DFT results

Pt33Te31 (#160), (0001) face, slab: large by BEEF-vdW, on RPBE's structures (remark: relaxed again to a c axis 7% longer than its try's) -> ΔE_OH* (BEEF-vdW) 0.44 eV, ΔE_OOH* (BEEF-vdW) 3.42 eV, BEEF-vdW adsorption energy difference (OH minus OOH) -2.98 eV
Pd6BaO8 (#225), (111) face, slab: large by BEEF-vdW, on RPBE's structures -> ΔE_OH* (BEEF-vdW) 0.63 eV, ΔE_OOH* (BEEF-vdW) 3.48 eV, BEEF-vdW adsorption energy difference (OH minus OOH) -2.85 eV
Bi2Rh (#14), (100) face, slab: large by BEEF-vdW, on RPBE's structures -> ΔE_OH* (BEEF-vdW) 0.34 eV, ΔE_OOH* (BEEF-vdW) 3.51 eV, BEEF-vdW adsorption energy difference (OH minus OOH) -3.17 eV
Au3AgPd2 (#38), (100) face, slab: large by BEEF-vdW, on RPBE's structures -> ΔE_OH* (BEEF-vdW) 1.14 eV, ΔE_OOH* (BEEF-vdW) 4.05 eV, BEEF-vdW adsorption energy difference (OH minus OOH) -2.91 eV
Pt14Te25 (#8), (001) face, slab: large by BEEF-vdW, on RPBE's structures (remark: relaxed again to a volume 8% larger than its try's) -> ΔE_OH* (BEEF-vdW) -0.65 eV, ΔE_OOH* (BEEF-vdW) 2.44 eV, BEEF-vdW adsorption energy difference (OH minus OOH) -3.09 eV
PdIrO4 (P2/m), (10-1) surface, slab: large by BEEF-vdW, on RPBE's structures -> ΔE_OH* (BEEF-vdW) 0.95 eV